Computed values

When PbMgSSe (space group #12) is calculated with DFT-r2SCAN (remark: without LO-TO splitting), the highest phonon wavenumber at q = 0 (without LO–TO splitting) is 344 cm^-1. When CdInPSe (space group #160) is calculated with r2SCAN+D3(BJ)-ATM, the formation enthalpy is -0.53 eV per atom. When Na4ZnAs2 (space group R-3m) is calculated with DFT-r2SCAN, the lattice constant a is 5.076 Å, the lattice constant c is 25.13 Å, the D_calc is 2.728 g/cm^3 and the ⟨dNN⟩ is 2.681 Å. When L12 TiRh3 (-3% uniaxial strain along [111]) is calculated with DFT-r2SCAN, the calculated band-gap energy is 0.00 eV. Measurements on unstrained TiRh3 (Pm-3m) find a band gap of 0 eV (a metal, no gap). When Au2AgAl (space group Cmmm) (on the lattice of Au2AgZn) is calculated with HSE03+SOC, the calculated band-gap energy is 0.00 eV. We ran SCAN+rVV10 on ZrNbC (space group #189) and found that its formation enthalpy is -0.15 eV per atom. When Ba6MgZnS8 (space group #155) is calculated with DFT-PBEsol, the second-order elastic constant C13 is 23.61 GPa, the second-order elastic constant C33 is 77.38 GPa, the second-order elastic constant C44 is 19.29 GPa, the Poisson's ratio from the Hill-averaged bulk and shear moduli is 0.272, the polycrystalline longitudinal sound velocity is 4.230 km s⁻¹ and the aggregate shear-wave velocity VS is 2.367 km s⁻¹. When Nb6Mn4AgPd (space group I4/mmm) is calculated with BLYP, the DOS within ~0.4 eV of EF is 0.751 states/eV per atom. We ran rVV10 on SnGeTe3 (space group #148) (remark: doubtful) and found that its lattice constant c is 21.55 Å. We ran DFT-HSE06 on ScZrRuCo (space group #99) and found that its atomic volume is 16.1 Å^3/atom. We ran AM05+SOC on RuPtAl2 (space group P4/mmm) and found that its DOS within ~0.2 eV of EF is 0.171 states/eV per atom and its average Fermi velocity is 7.320 10⁵ m/s. We ran MS-PBEl on B3AlP2Sb2 (space group #156) and found that its formation enthalpy is 0.13 eV per atom. We ran DFT (LDA) on AuAg (space group #166) and found that its formation enthalpy is -0.05 eV per atom. Experimentally, Ag0.5Au0.5 (alloy, Fm-3m) has a formation enthalpy of -0.95 kcal/mol (solid solution). When InAl5P6 (space group #21) is calculated with PET-OMat-S+D3(BJ) (machine-learned potential), the formation enthalpy is -0.51 eV per atom. When MgAuZn2Se4 (space group #121) (-1.2% biaxial strain in the (001) plane) is calculated with DFT-r2SCAN, the DOS within ~0.2 eV of EF is 0.554 states/eV per atom, the strain energy is 0.984 meV atom⁻¹ and the avg. in-plane stress (+ = tension) is -0.629 GPa. We ran PET-OMat-S (machine-learned potential) on Ba2ScO3F (space group #129) (-2.4% uniaxial strain along [001], other dimensions held) and found that its lowest optical phonon frequency at Γ (imaginary shown as negative) is 40.29 cm^-1. When Rb2SrIn (space group P4/mmm) (on the lattice of Ba2SrIn) is calculated with r2SCAN+SOC (remark: doubtful), the DOS within ~0.2 eV of EF is 1.054 states/eV per atom and the average Fermi velocity is 2.484 10⁵ m/s. When AgCuMnSiTe4 (space group I-4) is calculated with HSEsol, the largest single-site spin moment (m_max) is 4.615 μB. We ran DFT-PBEsol on NiAs-type scandium monotelluride (space group #194) and found that its second-order elastic constant C13 is 64.85 GPa, its second-order elastic constant C33 is 112.5 GPa, its second-order elastic constant C44 is 68.41 GPa, its Poisson's ratio from the Hill-averaged bulk and shear moduli is 0.275, its polycrystalline longitudinal sound velocity is 4.548 km s⁻¹ and its aggregate shear-wave velocity VS is 2.533 km s⁻¹. When MgSnSeO6 (space group P312) is calculated with RPA@r2SCAN, the formation enthalpy is -1.56 eV per atom. When Lu4S (space group #166) is calculated with DFT-r2SCAN, the formation enthalpy is -0.81 eV per atom. When Y2H2SeS3 (space group Pm) (+0.75% uniaxial strain along [010]) is calculated with HSE06+D3(BJ), the calculated band-gap energy is 2.82 eV. We ran GFN1-xTB (tight binding) on Ge3Si5 (space group R3m) (-1.6% uniaxial strain along [0001]) (remark: without LO-TO splitting) and found that its highest phonon wavenumber at q = 0 (without LO–TO splitting) is 443 cm^-1. When CdIn4Sb4S (space group #160) is calculated with DFT-r2SCAN, the atomic volume is 33.4 Å^3/atom.